Computed values

When an O atom (bonded to 2 In, 1 Ga and 1 Zn; 3.06 Å from the defect) at an O vacancy holding one H (charge -1; as H on metal; the missing O was bonded to 2 In and 2 Ga; nearest metals Ga at 2.1 Å, In at 2.4 Å, Ga at 2.4 Å, In at 2.8 Å and In at 3.2 Å) in melt-quenched amorphous InGaZnO4 (quench rate 270 K/ps) is calculated with r2SCAN (remark: such values missed their lab check; a learned potential made the glass; it may ionize in a larger cell; metals trap two of the electrons, and in HSE06 such forms are almost never as stable as charge +1; includes a lasting rearrangement of the glass), the quadrupole coupling C_Q of ¹⁷O is -1.73 MHz and the field-gradient asymmetry η is 0.34.
When an O atom (bonded to 3 Ga; 2.53 Å from the defect) at an O vacancy (charge 0; the missing O was bonded to 3 Ga; nearest metals Ga at 1.5 Å, Ga at 1.6 Å, Ga at 2.3 Å, In at 3.1 Å and Ga at 3.4 Å) in amorphous In-Ga oxide (In:Ga = 1:5) is calculated with r2SCAN (remark: such values missed their lab check; a learned potential made the glass), the quadrupole coupling C_Q of ¹⁷O is 6.18 MHz and the field-gradient asymmetry η is 0.51.
We ran LAK on r2SCAN geometries on an O atom (bonded to 2 In and 1 Ga; 3.56 Å from the defect) at an O vacancy holding two H (charge 0; as two H on metals; the missing O was bonded to 4 In; nearest metals In at 1.9 Å, In at 2.4 Å, In at 2.6 Å, In at 3.5 Å and In at 3.6 Å) in amorphous In-Ga-Zn oxide (In:Ga:Zn = 2:1:1) (remark: such values missed their lab check; a learned potential made the glass; includes a lasting rearrangement of the glass) and found that its quadrupole coupling C_Q of ¹⁷O is 4.42 MHz.
When an O atom (bonded to 2 In and 1 Ga; 3.85 Å from the defect) at interstitial H (charge -1; as a hydroxyl; nearest metals In at 2.7 Å, In at 2.7 Å, In at 3.0 Å, In at 3.3 Å and In at 3.5 Å) in amorphous phase of In-Ga-Zn-O with 3:1:1 cation stoichiometry is calculated with r2SCAN (remark: such values missed their lab check; a learned potential made the glass; it may ionize in a larger cell; metals trap two of the electrons, and in HSE06 such forms are almost never as stable as charge +1), the quadrupole coupling C_Q of ¹⁷O is 3.39 MHz and the field-gradient asymmetry η is 0.73.
When an O atom (bonded to 1 In, 2 Ga and 1 Zn; 2.62 Å from the defect) at an O vacancy holding two H (charge 0; as two H on metals; the missing O was bonded to 1 In, 2 Ga and 1 Zn; nearest metals Ga at 1.8 Å, Ga at 2.1 Å, In at 2.1 Å, Zn at 2.6 Å and Zn at 3.6 Å) in amorphous phase of In-Ga-Zn-O with 1:2:1 cation stoichiometry is calculated with HSE06 on r2SCAN geometries (remark: such values missed their lab check; a learned potential made the glass), the quadrupole coupling C_Q of ¹⁷O is 2.04 MHz.
We ran LAK on r2SCAN geometries on an O atom (bonded to 1 In, 1 Ga and 2 Zn; 3.50 Å from the defect) at interstitial H (charge -1; as a hydroxyl; nearest metals Zn at 2.4 Å, Zn at 2.6 Å, Zn at 2.6 Å, Ga at 2.7 Å and In at 2.7 Å) in amorphous In-Ga-Zn oxide (In:Ga:Zn = 1:1:4) (remark: such values missed their lab check; a learned potential made the glass; the structure isn't a minimum in HSE06; it may ionize in a larger cell; metals trap two of the electrons, and in HSE06 such forms are almost never as stable as charge +1) and found that its quadrupole coupling C_Q of ¹⁷O is -2.64 MHz.
We ran r2SCAN on an O atom (bonded to 4 In; 3.47 Å from the defect) at an O vacancy (charge 0; the missing O was bonded to 3 In; nearest metals In at 1.8 Å, In at 1.9 Å, In at 2.7 Å, Zn at 3.0 Å and Zn at 3.3 Å) in a-In-Zn-O (cation ratio In:Zn = 1:1) (remark: such values missed their lab check; a learned potential made the glass) and found that its quadrupole coupling C_Q of ¹⁷O is -2.01 MHz and its field-gradient asymmetry η is 0.62.
We ran HSE06 on r2SCAN geometries on an O atom (neighbours Ga at 1.88 Å (which has 5 O), Ga at 1.94 Å (5 O), Ga at 1.96 Å (5 O); 2.52 Å from the defect) at interstitial H (charge -1; as H on metal; nearest metals Ga at 1.6 Å, Ga at 2.1 Å, Ga at 2.8 Å, Ga at 2.8 Å and Ga at 3.5 Å) in amorphous form of Ga2O3 (remark: such values missed their lab check; a learned potential made the glass; usually not the lowest form at this charge) and found that its quadrupole coupling C_Q of ¹⁷O is 4.14 MHz and its field-gradient asymmetry η is 0.45.
We ran HSE06 on r2SCAN geometries on an O atom (bonded to 2 Ga and 1 Zn; 2.90 Å from the defect) at an O vacancy holding one H (charge -1; as H on metal; the missing O was bonded to 3 Ga; nearest metals Ga at 1.8 Å, Ga at 2.4 Å, Ga at 2.5 Å, Ga at 2.6 Å and Zn at 3.0 Å) in a-Ga-Zn-O (cation ratio Ga:Zn = 2:1) (remark: such values missed their lab check; a learned potential made the glass; metals trap two of the electrons, and in HSE06 such forms are almost never as stable as charge +1) and found that its quadrupole coupling C_Q of ¹⁷O is -5.33 MHz.
When an O atom (bonded to 1 In and 3 Zn at 1.97 to 2.26 Å) in a-In-Zn-O (cation ratio In:Zn = 1:3) (melt-quench model no. 1, without defects) is calculated with HSE06 on r2SCAN geometries (remark: such values missed their lab check; a learned potential made the glass), the quadrupole coupling C_Q of ¹⁷O is -3.41 MHz.
When an O atom (bonded to 1 In and 3 Zn at 1.93 to 2.14 Å) in amorphous phase of In-Ga-Zn-O with 1:3:6 cation stoichiometry (melt-quench model no. 3, without defects) is calculated with LAK on r2SCAN geometries (remark: such values missed their lab check; a learned potential made the glass), the quadrupole coupling C_Q of ¹⁷O is -1.92 MHz.
When an O atom (bonded to 1 In and 2 Ga; 2.93 Å from the defect) at interstitial H (charge -1; as a hydroxyl; nearest metals Ga at 2.4 Å, Ga at 2.4 Å, Ga at 2.5 Å, In at 2.7 Å and In at 2.9 Å) in amorphous phase of In-Ga-Zn-O with 1:4:1 cation stoichiometry is calculated with r2SCAN (remark: such values missed their lab check; a learned potential made the glass; metals trap two of the electrons, and in HSE06 such forms are almost never as stable as charge +1; includes a lasting rearrangement of the glass), the quadrupole coupling C_Q of ¹⁷O is 4.85 MHz and the field-gradient asymmetry η is 0.76.
We ran r2SCAN on an O atom (bonded to 1 Ga and 2 Zn; 2.75 Å from the defect) at interstitial H (charge -1; as a hydroxyl; nearest metals Zn at 2.4 Å, Zn at 2.4 Å, Zn at 2.6 Å, Zn at 2.6 Å and Zn at 3.3 Å) in a-Ga-Zn-O (cation ratio Ga:Zn = 1:5) (remark: such values missed their lab check; a learned potential made the glass; it may ionize in a larger cell; metals trap two of the electrons, and in HSE06 such forms are almost never as stable as charge +1; includes a lasting rearrangement of the glass) and found that its quadrupole coupling C_Q of ¹⁷O is 3.97 MHz and its field-gradient asymmetry η is 0.24.
We ran r2SCAN on an O atom (bonded to 1 Ga and 2 Zn; 2.81 Å from the defect) at interstitial H (charge -1; as a hydroxyl; nearest metals Zn at 2.4 Å, Ga at 2.5 Å, Zn at 3.0 Å, In at 3.2 Å and Ga at 3.3 Å) in amorphous phase of In-Ga-Zn-O with 4:2:3 cation stoichiometry (remark: such values missed their lab check; a learned potential made the glass; it may ionize in a larger cell; metals trap two of the electrons, and in HSE06 such forms are almost never as stable as charge +1; includes a lasting rearrangement of the glass) and found that its quadrupole coupling C_Q of ¹⁷O is 4.95 MHz and its field-gradient asymmetry η is 0.25.
We ran HSE06 on r2SCAN geometries on an O atom (bonded to 3 In and 1 Ga; 2.59 Å from the defect) at an O vacancy holding two H (charge +2; as one H on metal and a hydroxyl; the missing O was bonded to 2 In and 1 Ga; nearest metals Ga at 1.9 Å, In at 2.3 Å, In at 2.3 Å, Ga at 3.6 Å and In at 3.7 Å) in a-In-Ga-O (cation ratio In:Ga = 1:1) (remark: such values missed their lab check; a learned potential made the glass) and found that its quadrupole coupling C_Q of ¹⁷O is -2.18 MHz.
When an O atom (bonded to 2 In, 1 Ga and 1 Zn at 1.94 to 2.22 Å) in amorphous phase of In-Ga-Zn-O with 5:1:6 cation stoichiometry (melt-quench model no. 2, without defects) is calculated with r2SCAN with semicore states (remark: such values missed their lab check; a learned potential made the glass), the quadrupole coupling C_Q of ¹⁷O is -1.29 MHz.
When an O atom (bonded to 1 In, 1 Ga and 2 Zn; to 1 Ga and 3 Zn without the defect; 3.28 Å from the defect) at an O vacancy holding one H (charge +1; as H on metal; the missing O was bonded to 1 In, 1 Ga and 2 Zn; nearest metals Zn at 1.6 Å, In at 2.0 Å, Ga at 2.5 Å, Zn at 3.1 Å and Zn at 3.3 Å) in amorphous phase of In-Ga-Zn-O with 1:1:2 cation stoichiometry is calculated with r2SCAN (remark: such values missed their lab check; a learned potential made the glass; includes a lasting rearrangement of the glass), the quadrupole coupling C_Q of ¹⁷O is -2.88 MHz and the field-gradient asymmetry η is 0.65.
We ran HSE06 on r2SCAN geometries on an O atom (bonded to 1 In and 2 Ga; to 2 In and 2 Ga without the defect; 3.11 Å from the defect) at an O vacancy (charge +2; the missing O was bonded to 4 In; nearest metals In at 2.0 Å, In at 2.2 Å, In at 2.5 Å, Ga at 3.2 Å and In at 3.5 Å) in a-In-Ga-O (cation ratio In:Ga = 1:2) (remark: such values missed their lab check; a learned potential made the glass; includes a lasting rearrangement of the glass) and found that its quadrupole coupling C_Q of ¹⁷O is 3.84 MHz.
We ran LAK on r2SCAN geometries on an O atom (bonded to 3 In and 1 Ga at 1.97 to 2.40 Å) in amorphous phase of In-Ga-Zn-O with 5:1:3 cation stoichiometry (melt-quench model no. 4, without defects) (remark: such values missed their lab check; a learned potential made the glass) and found that its quadrupole coupling C_Q of ¹⁷O is -2.42 MHz.
When an O atom (bonded to 3 In and 1 Zn; 3.79 Å from the defect) at interstitial H (charge -1; as a hydroxyl; nearest metals In at 2.6 Å, Ga at 2.7 Å, In at 2.8 Å, In at 2.9 Å and In at 2.9 Å) in amorphous phase of In-Ga-Zn-O with 2:2:1 cation stoichiometry is calculated with r2SCAN (remark: such values missed their lab check; a learned potential made the glass; the structure isn't a minimum in HSE06; metals trap two of the electrons, and in HSE06 such forms are almost never as stable as charge +1; includes a lasting rearrangement of the glass), the quadrupole coupling C_Q of ¹⁷O is 2.22 MHz and the field-gradient asymmetry η is 0.33.
We ran r2SCAN on an O atom (bonded to 2 In, 1 Ga and 1 Zn; to 1 In, 1 Ga and 2 Zn without the defect; 2.23 Å from the defect) at an O vacancy holding one H (charge -1; as H on metal; the missing O was bonded to 1 In, 1 Ga and 2 Zn; nearest metals Ga at 1.5 Å, In at 1.9 Å, Zn at 2.2 Å, In at 3.0 Å and In at 3.6 Å) in amorphous phase of In-Ga-Zn-O with 2:1:2 cation stoichiometry (remark: such values missed their lab check; a learned potential made the glass; metals trap two of the electrons, and in HSE06 such forms are almost never as stable as charge +1) and found that its quadrupole coupling C_Q of ¹⁷O is 2.41 MHz and its field-gradient asymmetry η is 0.56.
When an O atom (bonded to 1 In and 2 Ga at 1.84 to 2.20 Å) in amorphous In-Ga-Zn oxide (In:Ga:Zn = 2:1:3) (defect-free, quenched sample 1) is calculated with HSE06 on r2SCAN geometries (remark: such values missed their lab check; a learned potential made the glass), the quadrupole coupling C_Q of ¹⁷O is 4.03 MHz.
When an O atom (bonded to 3 In; 3.81 Å from the defect) at an O vacancy (charge +2; the missing O was bonded to 3 In; nearest metals In at 2.2 Å, In at 2.4 Å, In at 2.6 Å, In at 3.2 Å and Zn at 3.3 Å) in a-In-Zn-O (cation ratio In:Zn = 2:1) is calculated with r2SCAN (remark: such values missed their lab check; a learned potential made the glass), the quadrupole coupling C_Q of ¹⁷O is 5.32 MHz and the field-gradient asymmetry η is 0.29.
We ran r2SCAN with semicore states on an O atom (bonded to 4 In at 2.02 to 2.36 Å) in amorphous form of In2O3 (melt-quench model no. 4, without defects) (remark: such values missed their lab check; a learned potential made the glass) and found that its quadrupole coupling C_Q of ¹⁷O is 1.86 MHz.
We ran r2SCAN on an O atom (bonded to 2 In and 1 Zn; 2.93 Å from the defect) at interstitial H (charge -1; as H on metal; nearest metals Zn at 1.7 Å, In at 1.9 Å, In at 2.8 Å, Zn at 3.0 Å and Zn at 3.2 Å) in amorphous phase of In-Ga-Zn-O with 3:1:2 cation stoichiometry (remark: such values missed their lab check; a learned potential made the glass; usually not the lowest form at this charge; includes a lasting rearrangement of the glass) and found that its quadrupole coupling C_Q of ¹⁷O is 4.15 MHz and its field-gradient asymmetry η is 0.35.
We ran LAK on r2SCAN geometries on an O atom (bonded to 3 In and 1 Ga; 2.80 Å from the defect) at an O vacancy holding one H (charge -1; as H on metal; the missing O was bonded to 3 In and 1 Ga; nearest metals Ga at 2.0 Å, In at 2.3 Å, In at 2.3 Å, In at 2.8 Å and Zn at 3.5 Å) in amorphous In-Ga-Zn oxide (In:Ga:Zn = 3:2:1) (remark: such values missed their lab check; a learned potential made the glass; it may ionize in a larger cell; metals trap two of the electrons, and in HSE06 such forms are almost never as stable as charge +1; includes a lasting rearrangement of the glass) and found that its quadrupole coupling C_Q of ¹⁷O is 1.61 MHz.